DFT results

Crystal; Space group; Case; Theory; Result
Sc6GeS5 (10-1) surface; C2/m, monoclinic; -; r2SCAN; surface energy γ 0.67 J/m2
GdV3O9 (gadolinium vanadium oxide); P21/m, monoclinic; -; HSE06; "calculated minimum vertical gap between the valence and conduction bands 2.00 eV; calculated E_g (with SOC) 2.00 eV"
AlTi4N3; P63/mmc; (10-10) surface; RPBE; oxygen adsorption energy calculated with the RPBE functional -2.275 eV
intermetallic BaPtSn; Pnma, orthorhombic; -; r2SCAN; net magnetic moment μ 0.00 μB per atom
CdBiSb (cadmium bismuth antimonide); P1, triclinic; -; HSE06 with spin-orbit coupling; HSE06 energy gap without minus with spin-orbit interaction 0.00 eV
monoclinic AlNbO4; -; -; HSE06; calculated energy band gap 5.22 eV
Rb2Be2Si2O7; Pnn2, orthorhombic; -; HSE06; calculated minimum vertical gap between the valence and conduction bands 6.23 eV
ordered Ta0.5Nb0.5O2; P21, monoclinic; -; HSE06; "calculated minimum vertical gap between the valence and conduction bands 1.57 eV; calculated E_g (with SOC) 1.15 eV; density ρ 8.03 g/cm³; formation energy with respect to competing phases 60 meV atom⁻¹"
BaZrF6 (barium zirconium fluoride); Cmme, orthorhombic; -; HSE06; calculated minimum vertical gap between the valence and conduction bands 8.77 eV
Mg8Cd15SiS24 (10-1) surface; P1, triclinic; -; r2SCAN; surface energy γ 0.43 J/m2
wurtzite-stannite Cu2CdGeS4 (010) surface; -; -; r2SCAN+rVV10; "electron affinity at the semilocal level 4.38 eV; ionisation potential from a semi-local functional 5.21 eV"
Ca3MoO6 (calcium molybdenum oxide); P21/c, monoclinic; -; r2SCAN; bulk modulus B 130 GPa
As4Se3; Pnma, orthorhombic; Ga_{As} center; the study of a defect (r2SCAN+rVV10, against HSE06's band edges); ΔE_f of the defect at midgap under optimal growth conditions for its formation 1.38 eV
YCu2ScTe4; P3m1; -; r2SCAN+rVV10; E_form -0.96 eV atom⁻¹
intermetallic NbRu2Be; Fm-3m, cubic; -; r2SCAN; net magnetic moment μ 0.00 μB per atom
Y2Ir5B4; Fmmm; (133) surface; PBEsol; surface energy γ 2.26 J/m2